Computed values

At the r²SCAN level, W2Al3 (space group P4/m) shows a DOS near E_F (about ±0.2 eV) of 0.576 states/eV per atom. According to LDA, tetragonal AlAgPtPd (space group I4/mmm) has a DOS near E_F (about ±0.2 eV) of 0.271 states/eV per atom. According to rev-vdW-DF2, tetragonal RhSrSi₃ (space group I4mm) has a DOS near E_F (about ±0.2 eV) of 0.366 states/eV per atom. At the GGA-PBEsol level, cubic MgCa₃ (space group Pm-3m) shows a DOS near E_F (about ±0.2 eV) of 1.231 states/eV per atom and an avg. Fermi velocity v_F of 3.108 10⁵ m/s. At the revTPSS level, rhombohedral GeSi₈C (space group R3m) shows a DOS near E_F (about ±0.2 eV) of 0.068 states/eV per atom. According to LDA, tetragonal Pt₂FeMg (space group P4/mmm) (ε_biax = +0.5% in the (001) plane) has a DOS near E_F (about ±0.2 eV) of 0.538 states/eV per atom, an avg. Fermi velocity v_F of 4.799 10⁵ m/s, a near-E_F spin polarization of -46.16 % and a maximum atom-resolved spin moment of 2.965 μB. According to optPBE-vdW, rhombohedral AgMg₃Ca₂ (space group R-3m) (remark: doubtful) has a DOS near E_F (about ±0.2 eV) of 0.678 states/eV per atom. According to GGA-PBEsol, hexagonal Zn₃Ag₂Sc (space group P6/mmm) (constrained to the ScPd₂Zn₃ lattice) has a DOS near E_F (about ±0.2 eV) of 0.444 states/eV per atom, a direction-averaged Drude plasma frequency of 4.892 eV, a bare in-plane plasma frequency ω_p,ab of 4.176 eV, a free-carrier plasma energy in the c direction of 6.076 eV, a bulk resistivity × MFP, directional mean of 13.31 10⁻¹⁶ Ω m² and a product of resistivity and electron mean free path in the ab plane of 15.95 10⁻¹⁶ Ω m².